compound & space group & case & functional & lattice parameter a [Å] & unit cell dimension c [Å] & mass density [g/cm³] & ⟨d$_{NN}$⟩ [Å] & shortest center-to-vertex distance in the O coordination polyhedron [Å] & first-shell O bond distance (max.) [Å] \\
\hline
MgBi$_2$TiO$_6$ & R3 & -0.8% equibiaxial strain in (0001) & LDA & 5.479 & 13.73 & 8.183 & 2.014 & 1.877 & 2.367 \\